First-principles data

Calculations on a Mo dopant on an In site in AsIn (charge +1, 2 unpaired electrons, no free-carrier scattering, 1e20 defects/cm³) with HSE06 (partly with r²SCAN force constants) + T-matrix and Boltzmann transport (remark: the same calculation in r2SCAN missed its lab check on dopants that give free carriers; leaves out scattering by the defect's spin or reorientation) yield an average mass-only phonon-defect scattering rate at 0.5 THz of 0.0015 ns⁻¹, an average mass-only phonon-defect scattering rate at 1 THz of 0.039 ns⁻¹, an average mass-only phonon-defect scattering rate at 1.5 THz of 0.64 ns⁻¹ and an average mass-only phonon-defect scattering rate at 2 THz of 2.0 ns⁻¹.
Calculations on a C dopant on an Al site in AlSb (charge -1, no free-carrier scattering, 1e20 defects/cm³) with PBEsol (partly with r²SCAN force constants) + T-matrix and Boltzmann transport (remark: the same calculation in r2SCAN missed its lab check on dopants that give free carriers; from a small supercell, whose images affect the defect strongly) yield an average mass-only phonon-defect scattering rate at 0.5 THz of 0.0013 ns⁻¹, an average mass-only phonon-defect scattering rate at 1 THz of 0.026 ns⁻¹, an average mass-only phonon-defect scattering rate at 1.5 THz of 0.35 ns⁻¹, an average mass-only phonon-defect scattering rate at 2 THz of 1.5 ns⁻¹ and an average mass-only phonon-defect scattering rate at 3 THz of 0.80 ns⁻¹.
Calculations on a Co dopant on an In site in bixbyite In2O3 (S6-symmetric In site, charge +1, 1 unpaired electron, no free-carrier scattering, 1e20 defects/cm³) with PBEsol (partly with r²SCAN force constants) + T-matrix and Boltzmann transport (remark: the same calculation in r2SCAN missed its lab check on dopants that give free carriers; leaves out scattering by the defect's spin or reorientation; the change in the bonds probably reaches beyond the atoms calculated; sensitive to a small gap between the defect's levels) yield an average mass-only phonon-defect scattering rate at 0.5 THz of 0.0040 ns⁻¹, an average mass-only phonon-defect scattering rate at 1 THz of 0.062 ns⁻¹, an average mass-only phonon-defect scattering rate at 1.5 THz of 0.31 ns⁻¹, an average mass-only phonon-defect scattering rate at 2 THz of 1.1 ns⁻¹, an average mass-only phonon-defect scattering rate at 3 THz of 10 ns⁻¹ and an average mass-only phonon-defect scattering rate at 4 THz of 23 ns⁻¹.
Calculations on an Er dopant on a Zn site in rhombohedral GaInO4Zn (space group R3m) (ordered model, charge +1, no free-carrier scattering, 1e20 defects/cm³) with PBEsol (partly with r²SCAN force constants) + T-matrix and Boltzmann transport (remark: the same calculation in r2SCAN missed its lab check on dopants that give free carriers; the real, disordered material conducts heat much less well) yield an average mass-only phonon-defect scattering rate at 1.5 THz of 2.9 ns⁻¹.